Simulation summary

* bare amorphous Al2O3, Cl atom (in BCl2; bonded to B) of reacted BCl3 (split into BCl2 (on Al and O) and Cl (on Al)), coverage 0.90 per nm²: PBEsol ΔSCF on r2SCAN+rVV10 geometries (remark: not checked against measurements; one small patch, and a learned potential made the glass; other products may be lower) chemical shift ΔE_b of the chlorine 2p3/2 binding energy relative to chlorine bonded to boron in BCl₃ vapour -1.68 eV
* amorphous HfO₂ bearing 6.7 OH groups per square nanometer, Cl atom (bonded to Hf of the surface) of reacted SiH3Cl (split into SiH3 (on O) and Cl (on Hf)), coverage 0.84 per nm²: r2SCAN ΔSCF on r2SCAN+rVV10 geometries (remark: not checked against measurements; one small patch, and a learned potential made the glass; other products may be lower) chemical shift ΔE_b of the chlorine 2p3/2 binding energy relative to chlorine bonded to silicon in SiH₃Cl vapour -3.47 eV, initial-state contribution to the Cl 2p3/2 core-level shift relative to Cl bonded to Si in gas-phase SiH₃Cl -1.88 eV, screening contribution to the Cl 2p3/2 binding energy shift with respect to Cl bound to Si in gaseous SiH₃Cl -1.59 eV